{"compound": "ordered Sn0.25Si0.75 (100)", "space_group": "Pmmn, orthorhombic", "system": "12.1 Å thick hydrogen-passivated film", "method": "HISS+SOC", "electron affinity χ [eV]": 3.31}
{"compound": "ErSeO3Cl (010)", "space_group": "Pnma, orthorhombic", "system": "10.4 Å thick layer", "method": "HSE", "electron affinity χ [eV]": 2.86}
{"compound": "AgBSe2", "system": "free-standing 2D crystal", "method": "r²SCAN", "electron affinity χ [eV]": 3.99}
{"compound": "CuHgSI (010)", "space_group": "Pna21, orthorhombic", "system": "8.3 Å thick layer", "method": "r²SCAN", "electron affinity χ [eV]": 4.12}
{"compound": "CdZnS2", "space_group": "I-42d", "system": "(110) surface, 6.0 Å film", "method": "vdW-DF-cx", "electron affinity χ [eV]": 3.58}
{"compound": "MgGeO3", "system": "(110) thin film, ≈8 Å thick, O → S substitution at the outermost O sites", "method": "PBEsol+D3", "electron affinity χ [eV]": 5.32}
{"compound": "RbTl2F7 (100)", "space_group": "Cmmm, orthorhombic", "system": "10.3 Å thick layer", "method": "r²SCAN", "electron affinity χ [eV]": 6.28}
{"compound": "PbBi2S4", "space_group": "R-3m, rhombohedral", "system": "free-standing 2D crystal, 1L", "method": "HISS+SOC", "electron affinity χ [eV]": 5.77}
{"compound": "Cs2PbF6", "space_group": "P-3m1", "system": "(11-20) surface, 9.6 Å film", "method": "HSEsol", "electron affinity χ [eV]": 3.98}
{"compound": "SrInAlTe4", "system": "(100) thin film, film thickness ~12 Å, plane indexed on the ordered lattice", "method": "HSE", "electron affinity χ [eV]": 4.13}
{"compound": "CsKPdH2 (110)", "space_group": "I4mm, tetragonal", "system": "9.0 Å thick layer", "method": "LDA", "electron affinity χ [eV]": 1.81}
{"compound": "SbS2", "space_group": "C2/m, monoclinic", "system": "free-standing 2D crystal, 2-layer slab", "method": "HSE06+D3", "remark": "doubtful", "electron affinity χ [eV]": 3.66}